Calculated properties

IrTa8 (space group #139); GGA-PBEsol; phonon-limited resistivity at 300 K along the best direction, with spin-orbit coupling: 13.58 μΩ cm; ratio of the highest to the lowest resistivity by direction, with spin-orbit coupling: 2.31; phonon-limited resistivity at 77 K by Ziman's formula, with spin-orbit coupling: 3.84 μΩ cm; rise of the phonon-limited resistivity with temperature at 300 K, with spin-orbit coupling: 0.353 % per K; Drude lifetime of the electrons at 300 K, with spin-orbit coupling: 8.3 fs; plasma energy in PBEsol, with spin-orbit coupling: 5.20 eV